First-principles data

Ir3PtGe4 (space group Pm), neutral Ge self-interstitial, 32-atom cell by GGA-PBEsol => density of states within about 0.4 eV of the Fermi level 0.207 states/eV per atom
HfTi2NbN4 (space group Cmmm), N-site Se (next to 2 Hf, 2 Nb and 2 Ti), 1 in 16 by HSE06 hybrid DFT => density of states within about 0.4 eV of the Fermi level 0.250 states/eV per atom
NbWSe3Te (space group P3m1) by r2SCAN meta-GGA => density of states within about 0.4 eV of the Fermi level 0.472 states/eV per atom
Y2PtAl (space group P4/mmm), neutral antisite Pt on the Al sublattice, 32-atom cell by SCAN+rVV10 => density of states within about 0.4 eV of the Fermi level 0.442 states/eV per atom
TaWGeSi3 (space group P4mm), neutral antisite W on the Ta sublattice, 24-atom cell by optB88-vdW => density of states within about 0.4 eV of the Fermi level 0.244 states/eV per atom
BaAg2GaGe (space group P4/nmm) by GGA-PBEsol => density of states within about 0.4 eV of the Fermi level 0.538 states/eV per atom
ordered BaIn2.5Ga1.5 (space group P-4m2), neutral Ga self-interstitial, 30-atom cell by r²SCAN+SOC => density of states within about 0.4 eV of the Fermi level 0.293 states/eV per atom
rock-salt tantalum carbide (space group Fm-3m), Ta-site Al, 6.25% Al by TM => density of states within about 0.4 eV of the Fermi level 0.321 states/eV per atom
Y3NiSn5 (space group P31m) by HSE06 hybrid DFT => density of states within about 0.4 eV of the Fermi level 0.472 states/eV per atom
Na2MnTiS4 (space group P2/m), Cu substituting for Mn, 1 in 4 by DFT-LDA => density of states within about 0.4 eV of the Fermi level 0.352 states/eV per atom, spin polarisation near the Fermi level 12.49 %, net spin moment of the cell 4.613 μB, largest spin moment on one atom 4.339 μB
Sr5Pd2Sn (space group Fmmm) by DFT-LDA => density of states within about 0.4 eV of the Fermi level 0.565 states/eV per atom
InPS (space group P21/m) by GGA-PBEsol => density of states within about 0.4 eV of the Fermi level 0.132 states/eV per atom